bare (0001)-oriented ruthenium surface, surface Ru atom (bonded to H and 9 Ru; level with the adsorbate-free surface's top heavy atom; one of 2 alike) beside reacted MeCHO (split into C2H3O (on Ru) and H (on Ru)), 0.99 nm⁻² coverage by PBEsol ΔSCF on r2SCAN+rVV10 geometries (remark: other products may be lower) => Ru 3d5/2 BE (vs. EF, one-point calibration to experiment) 279.63 eV, Ru 3d5/2 BE shift from the substrate signal -0.36 eV
bare RuAl(110), surface Ru atom (bonded to 6 Al and 4 Ru, and to P of the adsorbate; level with the adsorbate-free surface's top heavy atom; one of 2 alike) beside reacted PCl3 (split into P (on Al and Ru) and 3 × Cl (on Al and Ru)), coverage 1.00 per nm² by RPBE ΔSCF on r2SCAN+rVV10 geometries (remark: its lab check passed, but had no case like this; its calibration, in a metal, may not carry over; other products may be lower) => Ru 3d5/2 BE (vs. EF, one-point calibration to experiment) 279.04 eV
Mo(110) surface with a 1/2 ML (2×1) oxygen overlayer in threefold sites, Ru atom (in O4Ru; bonded to 4 O, and to 2 Mo of the surface) of reacted RuO4 (split into O3Ru (on Mo) and O (on Mo)), 0.89 nm⁻² coverage by PBEsol ΔSCF on r2SCAN+rVV10 geometries (remark: its lab check passed, but had no case like this; its calibration, in a metal, may not carry over; other products may be lower; less sure for a transition metal in a compound) => Ru 3d5/2 BE (vs. EF, one-point calibration to experiment) 280.83 eV